Simulation summary

Crystal, System, Theory, Remark, Result
SiH3 adsorbed on Si-terminated CoSi2(111) precovered with 1.8 PF3 per nm², 1.12 nm² cell, r²SCAN+rVV10//rev-vdW-DF2, the same calculation in rev-vdW-DF2 missed its lab check on clean surfaces, "reaction energy of formation from gaseous SiH₄ and gaseous H₂ -1.00 eV; E_ads − E_ads(clean surface), positive if weaker 0.01 eV"
"hydroxylated m-ZrO₂(-111), bridging OH coverage 4.5 nm⁻²", "reaction O-H* + Hf(NMe2)4 → O-Hf(NMe2)3* + HNMe2 (Hf(NMe2)4 = tetrakis(dimethylamido)hafnium) at a full inhibitor layer of trimethoxy(propyl)silane (bound by Si(nPr)(OMe)3 + H* → SiC5H13O2* + CH4O; 2.3 per nm²), 10 Pa gas pressure, 1.33 nm² cell", transition-state theory on r²SCAN+rVV10, "not checked against measurements; from a constrained structure, not a true saddle; with estimated vibrations", "Arrhenius activation energy of the surface reaction starting from the adsorbed state at 250 °C 3.65 eV; log10 of the first-order pre-exponential factor for reaction of the adsorbed species in s⁻¹ at 250 °C 7.1; lg(k/s⁻¹) for the reaction starting from the adsorbed state, 250 °C -28.1; log10 of the reactive sticking coefficient at 250 °C -41.8"